First-principles data

beta-Ga2O3 (C2/m, no. 12), vacancy-fluorine pair (V(Ga)–F(O)), 4 O around the Ga site (mean 1.84 Å) and 3 Ga around the O site (mean 1.91 Å), M = 1 μ_B for charge -1, 0 μ_B for charge -2, charge -2 in its metastable form; HSE06 hybrid DFT (remark: the host also self-traps holes; such barriers missed their lab check, and real ones can be far lower); Marcus capture barrier (hole capture at charge -2) 0.18 eV
amorphous gallium zinc oxide with an atomic Ga:Zn ratio of 1:1, Ga atom (neighbours O at 1.80, 1.84, 1.87 and 1.91 Å; nearest metal Zn at 3.09 Å; 4.81 Å from the defect) at an O vacancy holding one H (charge 0; as H on metal; the missing O was bonded to 3 Ga; nearest metals Ga at 1.6 Å, Ga at 2.0 Å, Ga at 2.1 Å, Zn at 3.2 Å and Zn at 3.3 Å); LAK on r2SCAN geometries (remark: a learned potential made the glass; it may ionize in a larger cell; this form is never the stable one in HSE06); net s spin on the atom (in its PAW sphere) 0.002 electrons; net p spin on the atom (in its PAW sphere) 0.002 electrons; net d spin on the atom (in its PAW sphere) 0.001 electrons